Calculated properties

[DFT (r2SCAN)] Zn2GeSiN4 in P21: shear modulus G = 114 GPa, Young's modulus = 288 GPa, Poisson coefficient = 0.26, D_calc = 5.53 g cm⁻³, K = 199 GPa, Ranganathan–Ostoja-Starzewski anisotropy index = 0.14
[DFT (r2SCAN)] U₂Nb₃Ge₄ in Pnma: highest spin moment in any atom-centred sphere = 2.21 Bohr magnetons, average spin splitting in the highest 1 eV of occupied states = 0.013 eV, average spin splitting in the lowest 1 eV of unoccupied states = 0.021 eV, energy change from the most favourable altermagnetic order to the most favourable competing order = 4.7 meV per magnetic atom
[DFT (r2SCAN)] CuIn₂AsS₂ in I4̄m2: shear modulus G = 26.5 GPa, Young's modulus = 70.2 GPa, Poisson coefficient = 0.32, D_calc = 5.08 g cm⁻³, K = 66.4 GPa, Ranganathan–Ostoja-Starzewski anisotropy index = 0.89
[DFT (r2SCAN)] Sc₂CuZn₅ in Cmcm: V/N = 16.5 Å3/atom
[DFT (r2SCAN)] Ba3Cu in P4/mmm: intraband plasma frequency = 2.68 eV, √⟨v_F²⟩ = 4.33 ×10⁵ m/s, resistivity–mean free path product (ρλ) = 30.7 ×10⁻¹⁶ Ω m², lowest plasma frequency ωp = 2.24 eV, maximum plasma energy ħω_p = 2.87 eV, ρλ along the most favorable axis = 26.5 ×10⁻¹⁶ Ω m²
[DFT (r2SCAN)] LaCe2CuN4 in Cmcm: Ce 4f electron count per atom (filled states) = 1.0, centroid of the occupied Ce 4f PDOS (E_VBM = 0) = -0.93 eV, Cu 3d electron count per atom (filled states) = 9.5, centroid of the occupied Cu 3d PDOS (E_VBM = 0) = -2.22 eV, N 2p electron count per atom (filled states) = 3.9, centroid of the occupied N 2p PDOS (E_VBM = 0) = -1.93 eV
[r²SCAN+rVV10] C₁₂H₁₆MgO₈ in P2₁/c: formation energy relative to the convex hull = 192 meV per atom, cohesive energy (E_coh) = 4.78 eV atom⁻¹, D_calc = 1.61 g cm⁻³
[r²SCAN+rVV10] C₁₁H₁₁Fe₂NO₇S₂ in P1̄, 57Fe Mössbauer resonance: average Mössbauer isomer shift with respect to α-iron = -0.21 mm/s
[DFT (r2SCAN)] ordered W₀.₂₅Mo₀.₇₅B in Amm2: reflectance at a wavelength of 450 nm = 55 %, reflectance at a wavelength of 550 nm = 57 %, reflectance at a wavelength of 633 nm = 65 %, reflectance at a wavelength of 650 nm = 66 %
[DFT (r2SCAN)] Er3SiO4(SeO3)2F in Pnna: electric field gradient (EFG) Vzz at silicon nuclei = -2.41 ×10²¹ V/m², EFG asymmetry (Si) = 0.13, electric field gradient (EFG) Vzz at selenium nuclei = -35.9 ×10²¹ V/m², EFG asymmetry (Se) = 0.11, electric field gradient (EFG) Vzz at fluorine nuclei = 3.58 ×10²¹ V/m², EFG asymmetry (F) = 0.35
[DFT (r2SCAN)] V5GeB2 in I4/mcm: theoretical energy gap = 0.00 eV
[r²SCAN+rVV10] C₁₄H₁₄ClNO₄ in P1̄: ΔEf = -0.25 eV atom⁻¹
[DFT (r2SCAN)] KNa₃FeH₆ in R3̄m: dNN(Fe–H) = 1.65 Å, dNN(Na–H) = 2.24 Å, dNN(K–H) = 2.79 Å
[DFT (r2SCAN)] Ti₆O in P3̄1c: imaginary part of the dielectric constant due to interband transitions at 0.5 eV = 54, imaginary part of the dielectric constant due to interband transitions at 0.75 eV = 38, imaginary part of the dielectric constant due to interband transitions at 1 eV = 40, imaginary part of the dielectric constant due to interband transitions at 1.25 eV = 36, imaginary part of the dielectric constant due to interband transitions at 1.5 eV = 30, imaginary part of the dielectric constant due to interband transitions at 2 eV = 26
[r²SCAN+rVV10 shifted to the HSE06 gap] Sr₂BiInS₅ in Cmc2₁: refractive index along the a axis at 589 nm = 2.83, real part of the refractive index for E ∥ b at 589 nm = 2.71, n (E ∥ c, λ = 589 nm) = 2.78
[r²SCAN+U] RbCuMn₂Cl₇ in I4̄m2: volume magnetization μ0M = 0.40 T, spin polarisation P(EF) = 100 %
[DFT (r2SCAN)] Hf₄C₂SbTe in P6̄m2: unscreened free-carrier plasma energy ħω_p = 3.82 eV, lowest principal unscreened plasma frequency = 2.72 eV, lowest bulk plasmon energy = 19.43 eV, localised surface plasmon Q factor (−ε1/ε2) for 633 nm light = 0.15, solar absorptance αs (opaque) = 46 %, visible transmittance T_vis at a film thickness of 10 nm = 35 %
[DFT (r2SCAN)] Ni₃Cu₂Ga₂ in C2/m: reflectance at a wavelength of 450 nm = 50 %, reflectance at a wavelength of 550 nm = 58 %, reflectance at a wavelength of 633 nm = 62 %, reflectance at a wavelength of 650 nm = 63 %
[DFT (r2SCAN)] Fe₆BC in Pmc2₁: worst-axis resistivity scaling figure of merit ρ0 × λ = 19.8 ×10⁻¹⁶ Ω m², charge-current spin polarization Pj = 61 %
[DFT (r2SCAN)] Y4Si7 in C2/m (remark: metallic, and in good metals electrons carry most of the heat): bulk modulus divided by modulus of rigidity = 2.14, speed of longitudinal sound waves = 5.65 km/s, transverse wave speed cT = 3.03 km/s, mean sound speed = 3.38 km/s, Debye temperature = 370 K, minimum lattice thermal conductivity = 0.88 W m-1 K-1
[DFT (r2SCAN)] CoNi₇Cu₄ in P3̄m1: Co 3d partial density of states at the Fermi level per eV per Co atom = 0.99, Ni 3d partial density of states at the Fermi level per eV per Ni atom = 1.25, Cu 3d partial density of states at the Fermi level per eV per Cu atom = 0.16
[r²SCAN with spin–orbit coupling] Na₂UTiN₄ in P2/m: spin splitting of the valence band = 0.00 meV, spin-splitting parameter α of the valence band = 0.00 eV Å, conduction-band spin splitting = 0.00 meV, CB spin-splitting coefficient α = 0.00 eV Å
[DFT (r2SCAN)] CrFe4Co10Ge5 in R-3m: net magnetic moment μ = 1.40 Bohr magnetons per atom
[DFT (r2SCAN)] LaPd₄Cu₂Al in R3̄m: average Bader volume of La = 21.3 Å³, average Bader volume of Pd = 19.8 Å³, average Bader volume of Cu = 13.2 Å³, average Bader volume of Al = 6.1 Å³